Computed values

Q: What does DFT-PBEsol give for CdSnO<sub>3</sub> in No. 155 (-0.8% biaxial strain in the (11-20) plane)?
A: The ε<sub>⊥</sub> (normal to the (11-20) plane) is 0.836 %.

Q: What does DFT-PBE give for KSrCO<sub>3</sub>F in No. 187 (+2% biaxial strain in the (11-20) plane)?
A: The ε<sub>⊥</sub> (normal to the (11-20) plane) is -1.261 %.

Task: estimate the DFT-PBE result for Fe<sub>7</sub>Ge<sub>4</sub> in No. 187 (-0.5% biaxial strain in the (11-20) plane).
Answer: ε<sub>⊥</sub> (normal to the (11-20) plane) 0.419 %

Q: What does DFT-PBEsol give for TaWCo<sub>6</sub> in No. 187 (-3.6% biaxial strain in the (11-20) plane) (remark: doubtful)?
A: The ε<sub>⊥</sub> (normal to the (11-20) plane) is 3.673 %.

Q: What does DFT-PBEsol give for CsTe<sub>2</sub>O<sub>6</sub> in No. 166 (+2% biaxial strain in the (11-20) plane)?
A: The ε<sub>⊥</sub> (normal to the (11-20) plane) is -1.076 %.

Q: What does DFT-PBEsol give for TiSi<sub>3</sub>O<sub>8</sub> in No. 166 (-2.25% biaxial strain in the (11-20) plane)?
A: The ε<sub>⊥</sub> (normal to the (11-20) plane) is 2.478 %.

Q: What does DFT-PBE give for CdZnO<sub>2</sub> in No. 160 (+1% biaxial strain in the (11-20) plane)?
A: The ε<sub>⊥</sub> (normal to the (11-20) plane) is -1.076 %.

Q: What does DFT-PBEsol give for AlB2-type TiB<sub>2</sub> (-3% biaxial strain in the (11-20) plane)?
A: The ε<sub>⊥</sub> (normal to the (11-20) plane) is 0.846 %.

Q: What does DFT-PBEsol give for GeSi<sub>2</sub> in No. 156 (-2.4% biaxial strain in the (11-20) plane)?
A: The ε<sub>⊥</sub> (normal to the (11-20) plane) is 1.403 %.

Task: estimate the DFT-PBEsol result for CaCu5-type LaCo<sub>5</sub> in No. 191 (+1.2% biaxial strain in the (11-20) plane).
Answer: ε<sub>⊥</sub> (normal to the (11-20) plane) -1.592 %

Task: estimate the DFT-PBE result for In<sub>2</sub>GaAlN<sub>4</sub> in No. 156 (+1.5% biaxial strain in the (11-20) plane).
Answer: ε<sub>⊥</sub> (normal to the (11-20) plane) -1.026 %

Task: estimate the DFT-PBEsol result for Cr<sub>2</sub>Te<sub>3</sub> in No. 148 (+0.5% biaxial strain in the (11-20) plane).
Answer: ε<sub>⊥</sub> (normal to the (11-20) plane) -0.354 %

Task: estimate the DFT-PBEsol result for Cd<sub>3</sub>Mg<sub>4</sub>S<sub>4</sub>Se<sub>3</sub> in No. 160 (-2.4% biaxial strain in the (11-20) plane).
Answer: ε<sub>⊥</sub> (normal to the (11-20) plane) 2.521 %

Task: estimate the DFT-PBE result for GaAlP<sub>2</sub> in No. 160 (+2% biaxial strain in the (11-20) plane).
Answer: ε<sub>⊥</sub> (normal to the (11-20) plane) -1.001 %

Task: estimate the DFT-PBEsol result for TlBPAs in No. 160 (-3% biaxial strain in the (11-20) plane).
Answer: ε<sub>⊥</sub> (normal to the (11-20) plane) 3.071 %

Task: estimate the DFT-PBEsol result for wurtzite CdO (+2% biaxial strain in the (11-20) plane).
Answer: ε<sub>⊥</sub> (normal to the (11-20) plane) -2.803 %

Q: What does DFT-PBEsol give for InVC<sub>2</sub> in No. 160 (+4.5% biaxial strain in the (11-20) plane)?
A: The ε<sub>⊥</sub> (normal to the (11-20) plane) is -3.625 %.

Q: What does DFT-PBEsol give for beta-Si<sub>3</sub>N<sub>4</sub> (-0.8% biaxial strain in the (11-20) plane)?
A: The ε<sub>⊥</sub> (normal to the (11-20) plane) is 0.597 %.

Task: estimate the DFT-PBE result for β-quartz SiO<sub>2</sub> (+0.8% biaxial strain in the (11-20) plane).
Answer: ε<sub>⊥</sub> (normal to the (11-20) plane) -0.818 %

Task: estimate the DFT-PBEsol result for w-BN (+0.8% biaxial strain in the (11-20) plane).
Answer: ε<sub>⊥</sub> (normal to the (11-20) plane) -0.165 %

Task: estimate the DFT (LDA) result for CaZnO2 in P3m1 (-4.5% biaxial strain in the (11-20) plane).
Answer: ε<sub>⊥</sub> (normal to the (11-20) plane) 6.751 %

Q: What does DFT-PBE give for Hg5Zn3S7Se in P3m1 (-1% biaxial strain in the (11-20) plane)?
A: The ε<sub>⊥</sub> (normal to the (11-20) plane) is 1.134 %.

Task: estimate the DFT-PBEsol result for corundum-type In<sub>2</sub>S<sub>3</sub> (+1.5% biaxial strain in the (11-20) plane).
Answer: ε<sub>⊥</sub> (normal to the (11-20) plane) -1.494 %

Task: estimate the DFT-PBEsol result for Sn<sub>5</sub>SiGe<sub>6</sub> in No. 156 (+1% biaxial strain in the (11-20) plane).
Answer: ε<sub>⊥</sub> (normal to the (11-20) plane) -0.854 %

Task: estimate the DFT-PBEsol result for Co<sub>3</sub>Cu in No. 164 (-0.75% biaxial strain in the (11-20) plane).
Answer: ε<sub>⊥</sub> (normal to the (11-20) plane) 0.603 %

Task: estimate the DFT-r2SCAN result for TaNbCo<sub>3</sub>Cu<sub>3</sub> in No. 187 (-1.2% biaxial strain in the (11-20) plane).
Answer: ε<sub>⊥</sub> (normal to the (11-20) plane) 1.271 %

Q: What does DFT-PBE give for B<sub>2</sub>NP in No. 156 (+1% biaxial strain in the (11-20) plane)?
A: The ε<sub>⊥</sub> (normal to the (11-20) plane) is -0.336 %.

Task: estimate the DFT-PBEsol result for NiAs-type MoN (-0.8% biaxial strain in the (11-20) plane).
Answer: ε<sub>⊥</sub> (normal to the (11-20) plane) 0.642 %

Q: What does DFT-PBE give for wurtzite InSb (+1% biaxial strain in the (11-20) plane)?
A: The ε<sub>⊥</sub> (normal to the (11-20) plane) is -0.688 %.

Q: What does DFT-PBEsol give for WSiC<sub>2</sub> in No. 186 (-1% biaxial strain in the (11-20) plane)?
A: The ε<sub>⊥</sub> (normal to the (11-20) plane) is 0.730 %.

Task: estimate the DFT-r2SCAN result for ZrFe<sub>6</sub>Ge<sub>6</sub> in No. 191 (+2.4% biaxial strain in the (11-20) plane).
Answer: ε<sub>⊥</sub> (normal to the (11-20) plane) -1.055 %

Task: estimate the DFT-PBEsol result for 4H-SiC (+2% biaxial strain in the (11-20) plane).
Answer: ε<sub>⊥</sub> (normal to the (11-20) plane) -0.594 %